HSE06 predicts that Zr on Si's site next to a vacancy of O in alpha-quartz SiO2 (P3221) (net spin 0 μB at charge +2 and 1 μB at charge +1, in a metastable form at charge +1) (remark: it has rearranged away from the named sites; one charge is never the lowest (negative U); an unsure charge correction; one vibration describes it poorly; such barriers missed their lab check, and real ones can be far lower) has a Marcus capture barrier (hole capture at charge +1) of 1.42 eV.
DD-r2SCAN predicts that a substitutional aluminum impurity at the hafnium site adjacent to a substitutional aluminum impurity at the hafnium site in m-HfO₂ (net spin 1 μB at charge +1 and 0 μB at charge 0) (remark: the same atoms are lower as another defect; from an extrapolated curve; such barriers missed their lab check, and real ones can be far lower) has a Marcus capture barrier (electron capture at charge +1) of 2.41 eV.
r²SCAN predicts that a nitrogen vacancy adjacent to a substitutional germanium impurity at the aluminum site in wurtzite AlN (P6₃mc) (net spin 0 μB at charge 0 and 1 μB at charge -1, in a metastable form at charge 0) (remark: one charge is never the lowest (negative U); such barriers missed their lab check, and real ones can be far lower) has a Marcus capture barrier (electron capture at charge 0) of 0.00 eV.
HSE06 gives a substitutional fluorine impurity at the arsenic site in cubic GaAs (net spin 0 μB at charge +2 and 1 μB at charge +1) (remark: one charge is never the lowest (negative U); other motions may carry the capture; such barriers missed their lab check, and real ones can be far lower) a Marcus capture barrier (electron capture at charge +2) of 0.01 eV.
r²SCAN predicts that a substitutional gold impurity at the tin site in tetragonal rutile SnO₂ (net spin 0 μB at charge +1 and 1 μB at charge 0) (remark: the carrier changes its orbital on the way; such barriers missed their lab check, and real ones can be far lower) has a Marcus capture barrier (electron capture at charge +1) of 0.04 eV, a classical capture barrier from the configuration-coordinate curves (hole capture at charge 0) of 0.01 eV and a Marcus capture barrier (hole capture at charge 0) of 0.01 eV.
HSE06 predicts that tantalum at an interstitial site in sapphire (Al₂O₃) (net spin 0 μB at charge +3 and 1 μB at charge +2, in a metastable form at charge +2) (remark: one charge is never the lowest (negative U); it has rearranged away from the named sites; such barriers missed their lab check, and real ones can be far lower) has a Marcus capture barrier (electron capture at charge +3) of 0.52 eV.
DD-r2SCAN predicts that Al on Si's site next to Ga on Si's site in diamond cubic Si (Fd-3m) (net spin 0 μB at charge 0 and 1 μB at charge -1) (remark: such barriers missed their lab check, and real ones can be far lower) has a Marcus capture barrier (electron capture at charge 0) of 0.35 eV and a Marcus capture barrier (hole capture at charge -1) of 0.04 eV.
HSE06 predicts that a gallium self-interstitial in cubic GaP (net spin 1 μB at charge 0 and 0 μB at charge -1) (remark: one charge is never the lowest (negative U); other motions may carry the capture; the carrier moves to other atoms on the way, and a lower barrier may exist; such barriers missed their lab check, and real ones can be far lower) has a Marcus capture barrier (hole capture at charge -1) of 1.87 eV.
DD-r2SCAN predicts that Cu on Ge's site in rutile GeO2 (P42/mnm) (net spin 2 μB at charge -1 and 1 μB at charge -2) (remark: such barriers missed their lab check, and real ones can be far lower) has a Marcus capture barrier (electron capture at charge -1) of 0.27 eV, a classical capture barrier from the configuration-coordinate curves (hole capture at charge -2) of 1.39 eV and a Marcus capture barrier (hole capture at charge -2) of 1.20 eV.
HISS gives C on O's site in MgO (Fm-3m) (net spin 0 μB at charge +4 and 1 μB at charge +3) (remark: it has rearranged away from the named sites; one charge is never the lowest (negative U); an unsure charge correction; the carrier changes its orbital on the way; such barriers missed their lab check, and real ones can be far lower) a Marcus capture barrier (electron capture at charge +4) of 0.50 eV, a classical capture barrier from the configuration-coordinate curves (hole capture at charge +3) of 0.03 eV and a Marcus capture barrier (hole capture at charge +3) of 0.00 eV.
HSE06 predicts that a substitutional gold impurity at the zirconium site in monoclinic ZrO₂ (P2₁/c) (net spin 1 μB at charge -4 and 0 μB at charge -5) (remark: it has rearranged away from the named sites; one charge is never the lowest (negative U); an unsure charge correction; the host also self-traps holes; such barriers missed their lab check, and real ones can be far lower) has a Marcus capture barrier (hole capture at charge -5) of 1.39 eV.
DD-r2SCAN gives a substitutional vanadium impurity at the silicon site adjacent to a substitutional chlorine impurity at the carbon site in 4H-SiC (P6₃mc) (on the quasi-cubic site of C and the quasi-cubic site of Si, net spin 3 μB at charge +1 and 2 μB at charge 0) (remark: the spin is unsure; such barriers missed their lab check, and real ones can be far lower) a Marcus capture barrier (electron capture at charge +1) of 0.03 eV.
HSE06 gives a gallium vacancy adjacent to a substitutional zirconium impurity at the gallium site in beta-Ga₂O₃ (on the Ga site with 4 O neighbours at a mean 1.84 Å and the Ga site with 4 O neighbours at a mean 1.84 Å, net spin 2 μB at charge 0 and 1 μB at charge -1) (remark: it has rearranged away from the named sites; one charge is never the lowest (negative U); the carrier changes its orbital on the way; the host also self-traps holes; such barriers missed their lab check, and real ones can be far lower) a Marcus capture barrier (hole capture at charge -1) of 0.08 eV.
HISS gives Zn on Si's site in zinc-blende SiGe (F-43m) (an ordered alloy, net spin 1 μB at charge -1 and 0 μB at charge -2) (remark: from an extrapolated curve; such barriers missed their lab check, and real ones can be far lower) a Marcus capture barrier (electron capture at charge -1) of 0.56 eV, a classical capture barrier from the configuration-coordinate curves (hole capture at charge -2) of 0.31 eV and a Marcus capture barrier (hole capture at charge -2) of 0.16 eV.
DD-r2SCAN gives a substitutional cobalt impurity at the titanium site in anatase TiO₂ (net spin 3 μB at charge 0 and 4 μB at charge -1, in a metastable form at charge 0) (remark: the same atoms are lower as another defect; a lower electronic state was found; the host also self-traps holes; such barriers missed their lab check, and real ones can be far lower) a Marcus capture barrier (hole capture at charge -1) of 0.00 eV.
DD-r2SCAN gives a substitutional fluorine impurity at the oxygen site in ZrSiO₄ (I4₁/amd) (net spin 0 μB at charge +1 and 1 μB at charge 0) (remark: one charge is never the lowest (negative U); the carrier changes its orbital on the way; such barriers missed their lab check, and real ones can be far lower) a Marcus capture barrier (electron capture at charge +1) of 0.02 eV.